First-principles data

r2SCAN+SOC gives W<sub>Mo</sub> in MoN<sub>4</sub>TiV<sub>2</sub> (space group P3m1) (1 in 4) (remark: doubtful: it includes the strain energy of another functional's geometry) a substitution energy of 0.18 eV.

mBEEF predicts that Pb<sub>In</sub> in Ag<sub>4</sub>BiIn (space group F-43m) (1 in 4) (remark: doubtful) has a substitution energy of -0.19 eV.

r2SCAN+rVV10+SOC gives In<sub>Au</sub> in Au<sub>4</sub>Cu<sub>4</sub>Ge (space group I4/mmm) (1 in 12) (remark: doubtful: it includes the strain energy of another functional's geometry) a substitution energy of -0.04 eV.

PET-OMat-S (machine-learned potential) gives Nb<sub>Pd</sub> in kotulskite (PdTe) (space group P6<sub>3</sub>/mmc) (1 in 16) a substitution energy of 0.50 eV.

r²SCAN predicts that Cu substituting for Ca (site 3 of 3) in breyite (CaSiO3) (space group P-1) (1 in 6) has a substitution energy of 6.83 eV.

DFT-LDA gives Mo<sub>Al</sub> in CsCl-type AlRu (1 in 16) (remark: doubtful: it includes the strain energy of another functional's geometry) a substitution energy of 0.64 eV.

HSE gives Mn substituting for Mg in rock-salt MgSe (space group Fm-3m) (1 in 27) a substitution energy of 0.78 eV.

GGA-PBEsol predicts that Ti<sub>Rh</sub> in L12 Rh<sub>3</sub>Ta (1 in 24) has a substitution energy of 0.20 eV.

r²SCAN predicts that Cd<sub>In</sub> (site 2 of 2) in InPd (space group P6/mmm) (1 in 18) (remark: doubtful) has a substitution energy of 0.38 eV.

DFT-LDA predicts that Cu<sub>Ni</sub> in Al<sub>3</sub>Ni<sub>2</sub>Sc (space group P6<sub>3</sub>/mmc) (1 in 16) (remark: doubtful: it includes the strain energy of another functional's geometry) has a substitution energy of 0.98 eV.

DFT-LDA predicts that Zn<sub>As</sub> (site 1 of 4) in anorpiment (As<sub>2</sub>S<sub>3</sub>) (1 in 16) (remark: doubtful: it includes the strain energy of another functional's geometry) has a substitution energy of 0.40 eV.

optB88-vdW predicts that a Lu substitutional on Sb in tetradymite-type Sb$_2$SeTe$_2$ (1 in 14) (remark: doubtful: it includes the strain energy of another functional's geometry) has a substitution energy of -3.43 eV.

OFR2 predicts that Pt<sub>Pd</sub> (next to 3 La and 6 Zn) in La<sub>3</sub>Pd<sub>4</sub>Zn<sub>4</sub> (space group C2/m) (1 in 12) (remark: doubtful: it includes the strain energy of another functional's geometry) has a substitution energy of -0.53 eV.

GGA-PBEsol gives Si<sub>Ge</sub> in L12 GeNi<sub>3</sub> (space group Pm-3m) (1 in 8) a substitution energy of -0.72 eV.

GGA-PBEsol predicts that Si<sub>P</sub> (site 2 of 4) in Al<sub>7</sub>As<sub>4</sub>InP<sub>4</sub> (space group Pm) (1 in 16) has a substitution energy of 2.41 eV.

HSE gives Ga<sub>Si</sub> (site 4 of 6) in Ge<sub>2</sub>Si<sub>3</sub>Sn<sub>2</sub> (space group Cm) (1 in 18) (remark: doubtful: it includes the strain energy of another functional's geometry) a substitution energy of 0.06 eV.

PET-OMat-S (machine-learned potential) gives Fe<sub>Co</sub> in CoMnSn<sub>4</sub> (space group C2/m) (1 in 4) (remark: doubtful) a substitution energy of 0.06 eV.

PBEsol+D3(BJ) gives Si substituting for Al (site 2 of 5) in Ga3Al5N7P (space group P3m1) (1 in 15) (remark: doubtful: it includes the strain energy of another functional's geometry) a substitution energy of 2.12 eV.

r²SCAN gives Bi<sub>Ta</sub> in Sn<sub>4</sub>TaTi (space group I4/mcm) (1 in 4) a substitution energy of 1.39 eV.

HSE predicts that Ru<sub>Si</sub> in beta-O<sub>4</sub>SiSr<sub>2</sub> (1 in 4) has a substitution energy of 8.02 eV.

GGA-PBEsol predicts that Rh<sub>Sn</sub> in rock-salt SeSn (1 in 27) (remark: doubtful) has a substitution energy of 1.85 eV.

PET-OMat-S (machine-learned potential) predicts that B<sub>Al</sub> (site 3 of 4) in ordered Ga<sub>0.5</sub>Al<sub>0.5</sub>P (space group P3m1) (1 in 16) has a substitution energy of 1.90 eV.

GGA-PBEsol predicts that Bi<sub>Sb</sub> in Ba<sub>2</sub>MgO<sub>6</sub>Sb (space group Fm-3m) (1 in 4) has a substitution energy of 2.76 eV.

GGA-PBEsol gives Cl<sub>O</sub> (site 3 of 4) in ordered Sn<sub>0.25</sub>Ge<sub>0.75</sub>O<sub>2</sub> (space group P2/m) (1 in 32) a substitution energy of 4.10 eV.